Simulation summary

At the r2SCAN+rVV10 with HSE06 band edges level, the cubic YH2 (111)/c-BN (110) interface (remark: this method failed a lab check: a barrier's change between two metals on one substrate) shows an electron injection barrier of 2.45 eV and a hole injection barrier of 3.34 eV.
At the HSE06+SOC level, the InAs0.1875P0.8125/In0.8125Al0.1875P heterojunction (substrate: InAs0.1875P0.8125(110)) shows an Ec(second layer) - Ec(first layer) of 0.218 eV, an Ev(first layer) - Ev(second layer) of 0.124 eV, a calculated band gap Eg of the first layer of 1.16 eV and a calculated band gap Eg of the second layer of 1.50 eV.
According to DFT (r2SCAN), spinel ZnGa2O4 in Fd-3m has a formation enthalpy of -2.01 eV/atom.
At the r2SCAN+rVV10 level, monolayer SnSe2 in contact with graphite shows an energy per unit area to separate the interface into unrelaxed slabs of 0.285 J/m2, an interlayer distance of 3.48 Å, a WF of the contact of 4.47 eV and a shift of the vacuum level caused by the 2D overlayer of 0.782 eV.
At the DFT (r2SCAN) level, GaN with an a-Si3N4 overlayer (remark: a learned potential made the glass) shows an insulator density of 2.77 g/cm³ and an ε∞ of the gate dielectric of 3.87.
At the r2SCAN+rVV10 level, rhombohedral RbHoS2 (11-20) covered by orthorhombic GeSe (100) shows a work of separation per unit area of 0.492 J/m2, a minimum distance across the interface d_min of 2.39 Å and an interface dipole potential step ΔV of 1.18 eV.
At the r2SCAN+rVV10 level, tetragonal HfO2 (001) covered by tetragonal TiAl (110) (remark: this method failed a lab check: work of separation) shows a work of separation per unit area of 1.73 J/m2.
At the HSE06 with r2SCAN's spin-orbit shift level, a vertical HfSSe/MoS2 heterostructure of monolayers shows a calculated band gap Eg of the bottom layer of 2.07 eV and a calculated band gap Eg of the top layer of 1.41 eV.